formula  symmetry  case  functional  remark  mean electron mass [electron masses]  experimental value
tetragonal AlAgGeO4  I-4, No. 82  -  SCAN  -  0.52  -
Sc3Y2Ga2N7  R3m  +2.4% biaxial strain in the (0001) plane  DFT-r2SCAN  -  0.43  -
orthorhombic ordered Hg0.5Mg0.5Se  Cmc2_1, No. 36  with the lattice vectors of CdMgSe2  TM  -  0.22  -
rhombohedral AlGaInScS6  R3, No. 146  -  DFT-r2SCAN  doubtful  0.27  -
monoclinic Al5Ga3PAs7  Pm, No. 6  -  DFT-r2SCAN  -  0.16  -
rhombohedral InSbSeTe2  R3m, No. 160  -  r2SCAN+D3(BJ)  doubtful  0.22  -
C4S6  P21/c  -  MGGAC  doubtful  1.59  -
trigonal ordered In0.625Ga0.375S  P3m1, No. 156  -  r2SCAN+D3(BJ)  -  0.20  -
monoclinic C4H21NO6  P2_1/m, No. 11  -  r2SCAN+D3(BJ)  -  0.86  -
cubic TaKO3  -  -  WC  -  0.39  electron mass = 0.8 m_e (perovskite, density-of-states, Seebeck coefficient)
SrHOF  P63mc  -  WC  -  0.48  -
Ca2LaNaSe4  Cmmm  on the lattice of Ca2LaAgSe4  DFT-HSE06  -  0.43  -